First-principles data

a-Ga-Zn-O (cation ratio Ga:Zn = 5:1), Ga atom (bonded to 4 O; 3.84 Å from the defect) at an O vacancy with one H 2.4 Å away (charge -1; as H on metal; the missing O was bonded to 2 Ga and 1 Zn; the metals nearest to the vacant site are Ga at 1.5 Å, Zn at 1.7 Å, Ga at 2.1 Å, Ga at 2.6 Å and Ga at 2.9 Å) / r²SCAN (remark: such values missed their lab check; a learned potential made the glass; metals trap two of the electrons) / C_Q(⁷¹Ga) -11.8 MHz / quadrupolar asymmetry parameter η_Q 0.35
a-In-Ga-O (cation ratio In:Ga = 1:2), Ga atom (bonded to 5 O; 3.67 Å from the defect) at interstitial H (charge -1; as a hydroxyl; nearest metals Ga at 2.3 Å, In at 2.5 Å, In at 2.5 Å, In at 2.8 Å and Ga at 3.1 Å) / LAK on r2SCAN geometries (remark: such values missed their lab check; a learned potential made the glass; metals trap two of the electrons, and in HSE06 such forms are almost never as stable as charge +1; includes a lasting rearrangement of the glass) / C_Q(⁷¹Ga) 10.9 MHz
amorphous In-Ga oxide (In:Ga = 1:5), Ga atom (bonded to 4 O; 2.89 Å from the defect) at interstitial H (charge -1; as a hydroxyl; nearest metals Ga at 2.4 Å, In at 2.6 Å, Ga at 2.7 Å, Ga at 2.9 Å and Ga at 2.9 Å) / HSE06 on r2SCAN geometries (remark: such values missed their lab check; a learned potential made the glass; metals trap two of the electrons, and in HSE06 such forms are almost never as stable as charge +1) / C_Q(⁷¹Ga) 30.6 MHz
In-Ga-Zn oxide (amorphous, 1:1:2 metal atomic ratio), Ga atom (bonded to 4 O; 3.55 Å from the defect) at an O vacancy (charge +2; the missing O was bonded to 1 In and 2 Zn; nearest metals Zn at 2.0 Å, Zn at 2.4 Å, In at 2.7 Å, Ga at 3.1 Å and Ga at 3.5 Å) / LAK on r2SCAN geometries (remark: such values missed their lab check; a learned potential made the glass) / C_Q(⁷¹Ga) -8.2 MHz
In-Ga-Zn oxide (amorphous, 2:3:1 metal atomic ratio), Ga atom (bonded to 5 O; 3.68 Å from the defect) at an O vacancy holding one H (charge +1; as H on metal; the missing O was bonded to 1 In, 2 Ga and 1 Zn; nearest metals Ga at 2.0 Å, Zn at 2.1 Å, In at 2.3 Å, Ga at 2.4 Å and Ga at 3.4 Å) / HSE06 on r2SCAN geometries (remark: such values missed their lab check; a learned potential made the glass; includes a lasting rearrangement of the glass) / C_Q(⁷¹Ga) 12.6 MHz
amorphous In-Ga-Zn oxide (In:Ga:Zn = 1:4:1), Ga atom (bonded to 5 O at 1.85 to 2.15 Å), defect-free, quenched sample 5 / HSE06 on r2SCAN geometries (remark: such values missed their lab check; a learned potential made the glass) / C_Q(⁷¹Ga) 13.5 MHz
In-Ga-Zn oxide (amorphous, 1:3:6 metal atomic ratio), Ga atom (bonded to 4 O at 1.85 to 1.92 Å), defect-free, quenched sample 6 / HSE06 on r2SCAN geometries (remark: such values missed their lab check; a learned potential made the glass) / C_Q(⁷¹Ga) 22.6 MHz
In-Ga-Zn oxide (amorphous, 1:2:1 metal atomic ratio), Ga atom (bonded to 4 O; 3.66 Å from the defect) at an O vacancy (charge 0; the missing O was bonded to 1 In, 1 Ga and 1 Zn; nearest metals In at 1.3 Å, Ga at 1.7 Å, Zn at 3.2 Å, In at 3.4 Å and Zn at 3.5 Å) / r²SCAN (remark: such values missed their lab check; a learned potential made the glass; includes a lasting rearrangement of the glass) / C_Q(⁷¹Ga) 14.4 MHz / quadrupolar asymmetry parameter η_Q 0.49
amorphous Ga-Zn oxide (Ga:Zn = 2:1), Ga atom (bonded to 5 O; 3.19 Å from the defect) at interstitial H (charge -1; as H on metal; nearest metals Zn at 1.6 Å, Ga at 1.8 Å, Ga at 2.9 Å, Zn at 3.1 Å and Zn at 3.2 Å) / LAK on r2SCAN geometries (remark: such values missed their lab check; a learned potential made the glass; usually not the lowest form at this charge) / C_Q(⁷¹Ga) -15.2 MHz
a-Ga-Zn-O (cation ratio Ga:Zn = 1:5), Ga atom (neighbours O at 1.83, 1.84, 1.85 and 1.90 Å; nearest metal Zn at 2.73 Å; 3.41 Å from the defect) at interstitial H (charge +1; as a hydroxyl; nearest metals Zn at 2.5 Å, Zn at 2.5 Å, Zn at 2.6 Å, Zn at 2.8 Å and Zn at 2.9 Å) / r²SCAN (remark: such values missed their lab check; a learned potential made the glass; includes a lasting rearrangement of the glass) / C_Q(⁷¹Ga) 17.9 MHz / quadrupolar asymmetry parameter η_Q 0.44
a-In-Ga-O (cation ratio In:Ga = 2:1), Ga atom (bonded to 5 O at 1.88 to 2.06 Å), defect-free, quenched sample 8 / HSE06 on r2SCAN geometries (remark: such values missed their lab check; a learned potential made the glass) / C_Q(⁷¹Ga) -18.3 MHz
In-Ga-Zn oxide (amorphous, 2:1:3 metal atomic ratio), Ga atom (bonded to 4 O; 3.68 Å from the defect) at an O vacancy (charge +2; the missing O was bonded to 1 In, 1 Ga and 2 Zn; nearest metals Zn at 2.2 Å, Ga at 2.3 Å, Zn at 2.4 Å, In at 2.6 Å and Zn at 3.4 Å) / r²SCAN (remark: such values missed their lab check; a learned potential made the glass) / C_Q(⁷¹Ga) 19.6 MHz / quadrupolar asymmetry parameter η_Q 0.46
non-crystalline InGaZnO4, Ga atom (bonded to 4 O; 2.81 Å from the defect) at an O vacancy with one H 4.2 Å away (charge -1; as H on metal; the missing O was bonded to 2 In, 1 Ga and 1 Zn; the metals nearest to the vacant site are In at 1.6 Å, In at 2.0 Å, Zn at 2.2 Å, Ga at 3.3 Å and Ga at 3.4 Å) / r²SCAN (remark: such values missed their lab check; a learned potential made the glass; metals trap two of the electrons, and in HSE06 such forms are almost never as stable as charge +1) / C_Q(⁷¹Ga) 24.5 MHz / quadrupolar asymmetry parameter η_Q 0.57
a-Ga-Zn-O (cation ratio Ga:Zn = 1:1), Ga atom (bonded to 4 O; 3.94 Å from the defect) at an O vacancy (charge 0; the missing O was bonded to 2 Ga and 1 Zn; nearest metals Ga at 1.2 Å, Ga at 1.6 Å, Zn at 2.1 Å, Zn at 2.8 Å and Ga at 3.2 Å) / LAK on r2SCAN geometries (remark: such values missed their lab check; a learned potential made the glass) / C_Q(⁷¹Ga) -9.7 MHz
In-Ga-Zn oxide (amorphous, 2:1:2 metal atomic ratio), Ga atom (bonded to 4 O; 3.84 Å from the defect) at two interstitial H from a split H2 (charge 0; as one H on metal and a hydroxyl; the metals nearest to either H are In at 1.9 Å, Zn at 2.4 Å, Zn at 2.4 Å, Zn at 2.5 Å and Zn at 2.5 Å) / LAK on r2SCAN geometries (remark: such values missed their lab check; a learned potential made the glass) / C_Q(⁷¹Ga) -15.9 MHz
amorphous Ga2O3, Ga atom (bonded to 5 O; to 4 O without the defect; 3.44 Å from the defect) at interstitial H (charge -1; as H on metal; nearest metals Ga at 1.5 Å, Ga at 2.5 Å, Ga at 2.8 Å, Ga at 3.0 Å and Ga at 3.2 Å) / HSE06 on r2SCAN geometries (remark: such values missed their lab check; a learned potential made the glass; usually not the lowest form at this charge; includes a lasting rearrangement of the glass) / C_Q(⁷¹Ga) 18.1 MHz
a-Ga-Zn-O (cation ratio Ga:Zn = 1:2), Ga atom (bonded to 4 O at 1.83 to 1.89 Å) (the higher in coupling of 2 such), defect-free, quenched sample 5 / r²SCAN (remark: such values missed their lab check; a learned potential made the glass) / C_Q(⁷¹Ga) 14.1 MHz / quadrupolar asymmetry parameter η_Q 0.61
a-In-Ga-O (cation ratio In:Ga = 1:1), Ga atom (bonded to 4 O; 2.53 Å from the defect) at an O vacancy with one H 2.1 Å away (charge -1; as H on metal; the missing O was bonded to 1 In and 2 Ga; the metals nearest to the vacant site are Ga at 1.4 Å, In at 1.7 Å, Ga at 2.5 Å, Ga at 3.4 Å and Ga at 3.4 Å) / r²SCAN (remark: such values missed their lab check; a learned potential made the glass; the structure isn't a minimum in HSE06; metals trap two of the electrons, and in HSE06 such forms are almost never as stable as charge +1) / C_Q(⁷¹Ga) -17.1 MHz / quadrupolar asymmetry parameter η_Q 0.44